{"compound": "rhombohedral LaRh₃", "space_group": "R3̄m", "system": "at 12 GPa", "method": "PBE", "DOS near E_F (about ±0.4 eV) [states/eV per atom]": 0.879}
{"compound": "hexagonal chromium(III) nitride (CrN)", "space_group": "P6₃mc", "method": "PBEsol", "DOS near E_F (about ±0.4 eV) [states/eV per atom]": 0.628}
{"compound": "trigonal AlBN₂", "space_group": "P3m1", "method": "PBE+D3(BJ)", "DOS near E_F (about ±0.4 eV) [states/eV per atom]": 0.235}
{"compound": "tetragonal ReMoO₆", "space_group": "P4/nmm", "method": "PBE", "DOS near E_F (about ±0.4 eV) [states/eV per atom]": 0.175}
{"compound": "Li2MnTa3O8", "space_group": "R3m", "method": "PBEsol", "DOS near E_F (about ±0.4 eV) [states/eV per atom]": 0.289, "spin polarization near the Fermi level [%]": 5.46, "maximum site-projected spin moment [μB]": 4.124}
{"compound": "monoclinic HfNbO₄", "space_group": "Pc", "system": "on the lattice of HfVO4", "method": "PBE", "remark": "doubtful: the average over energy may be far from the value at the Fermi level itself, and can even change the other way", "DOS near E_F (about ±0.4 eV) [states/eV per atom]": 0.463}
{"compound": "monoclinic Ni₂TeCS₂", "space_group": "P2₁", "method": "PBE", "DOS near E_F (about ±0.4 eV) [states/eV per atom]": 0.554}
{"compound": "TaNb2P3", "space_group": "C2/m", "method": "r2SCAN", "DOS near E_F (about ±0.4 eV) [states/eV per atom]": 0.570}
{"compound": "trigonal Ag₂CuSn", "space_group": "P3m1", "system": "at 8 GPa", "method": "PBEsol", "DOS near E_F (about ±0.4 eV) [states/eV per atom]": 0.326}
{"compound": "hexagonal ordered W₀.₃₇₅Mo₀.₆₂₅N", "space_group": "P6̄m2", "system": "-0.75% biaxial strain in the (0001) plane", "method": "PBEsol", "DOS near E_F (about ±0.4 eV) [states/eV per atom]": 0.383, "energy relative to the unstrained structure [meV atom⁻¹]": 2.908, "average in-plane stress (σ_xx + σ_yy)/2 (tensile > 0) [GPa]": -5.999}
{"compound": "orthorhombic NbW₂Mo₂Si₁₀", "space_group": "Fmmm", "method": "PBE", "DOS near E_F (about ±0.4 eV) [states/eV per atom]": 0.209}
{"compound": "hexagonal InB₇N₈", "space_group": "P6̄m2", "method": "PBE", "remark": "doubtful", "DOS near E_F (about ±0.4 eV) [states/eV per atom]": 0.057}
{"compound": "monoclinic ordered CoGe₀.₅Si₀.₅", "space_group": "P2₁", "system": "-1.5% uniaxial strain along [001]", "method": "PBE", "DOS near E_F (about ±0.4 eV) [states/eV per atom]": 0.441, "energy relative to the unstrained structure [meV atom⁻¹]": 1.995, "uniaxial normal stress (compression negative) [GPa]": -3.683}
{"compound": "hexagonal NaLaAg₁₀", "space_group": "P6/mmm", "method": "optB88-vdW", "DOS near E_F (about ±0.4 eV) [states/eV per atom]": 0.400}
{"compound": "orthorhombic TiV₂NbSi₈", "space_group": "Pmm2", "system": "-2% biaxial strain in the (001) plane", "method": "PBE", "DOS near E_F (about ±0.4 eV) [states/eV per atom]": 0.500, "energy relative to the unstrained structure [meV atom⁻¹]": 11.64, "average in-plane stress (σ_xx + σ_yy)/2 (tensile > 0) [GPa]": -7.034}
{"compound": "monoclinic HfZr₄AlN₆", "space_group": "Pm", "method": "r2SCAN", "DOS near E_F (about ±0.4 eV) [states/eV per atom]": 0.261}
{"compound": "monoclinic Ag₄Ga₄SSe₇", "space_group": "Pm", "system": "on the lattice of In4Ga4SSe7", "method": "rev-vdW-DF2", "DOS near E_F (about ±0.4 eV) [states/eV per atom]": 0.288}
{"compound": "Mo3ReS4Se4", "space_group": "P3m1", "system": "at 2 GPa", "method": "LDA", "DOS near E_F (about ±0.4 eV) [states/eV per atom]": 0.241, "maximum site-projected spin moment [μB]": 0.001}
{"compound": "Ta5Ge3", "space_group": "I4/mcm", "method": "PBEsol", "DOS near E_F (about ±0.4 eV) [states/eV per atom]": 0.382}
{"compound": "Nb3TaO8", "space_group": "C222", "system": "at 4 GPa", "method": "r2SCAN", "remark": "doubtful: the average over energy may be far from the value at the Fermi level itself, and can even change the other way", "DOS near E_F (about ±0.4 eV) [states/eV per atom]": 0.175}
{"compound": "Ti3Ge2Si", "space_group": "P63/mmc", "method": "PBEsol", "DOS near E_F (about ±0.4 eV) [states/eV per atom]": 0.371}
{"compound": "tetragonal divanadium hydride (V₂H)", "space_group": "I4₁/amd", "system": "+2% biaxial strain in the (100) plane, other dimensions held", "method": "PBE", "DOS near E_F (about ±0.4 eV) [states/eV per atom]": 0.756, "energy relative to the unstrained structure [meV atom⁻¹]": 10.00, "average in-plane stress (σ_xx + σ_yy)/2 (tensile > 0) [GPa]": 8.180}
{"compound": "Ta₃AlC₂ MAX phase", "system": "+3% uniaxial strain along [0001], other dimensions held", "method": "LAK", "DOS near E_F (about ±0.4 eV) [states/eV per atom]": 0.150}
{"compound": "orthorhombic Mo₂CrN₃", "space_group": "Cmc2₁", "system": "+1.2% biaxial strain in the (001) plane", "method": "AM05", "DOS near E_F (about ±0.4 eV) [states/eV per atom]": 0.641}